First-principles data

the reaction Ru(acac)3(g) + 57/4 O2(g) → Ru(s) + 9 CO2(g) + 6 CO(g) + 21/2 H2O(g) (acac: acetylacetonate) was studied in ωB97M-V with measured sublimation enthalpies (remark: this method missed its lab check), where its ΔH_298K for the reaction equals -57.36 eV.
Within CCSD(T) with measured sublimation enthalpies, the reaction MoH2(EtCp)2(g) + 4 CH3CH2OH(g) → Mo(s) + 4 CH3CHO(g) + 7 C2H4(g) is found to have a ΔH_298K for the reaction of 5.08 eV.
Within ωB97M(2) with measured sublimation enthalpies, the reaction Ir(C2H4)2(acac)(g) + 47/2 O3(g) → Ir(s) + 9 CO2(g) + 47/2 O2(g) + 15/2 H2O(g) (acac: acetylacetonate) (remark: the same calculation in ωB97M-V missed its lab check) is found to have a ΔH_298K for the reaction of -95.00 eV.